Fe-langasite Ba3Fe3TaSi2O14 by r2SCAN+U → total magnetic moment per atom 0.22 Bohr magnetons per atom
γ-selenium dioxide [Pmc21, #26] by r2SCAN+rVV10 and r2SCAN (remark: signs depend on the cell's orientation) → piezoelectric charge constant (d15) 68.1 pC/N, piezoelectric charge constant (d24) 33.4 pC/N, piezoelectric charge constant (d31) 2.9 pC/N, piezoelectric charge constant (d32) -11.5 pC/N, piezoelectric charge constant (d33) 32.3 pC/N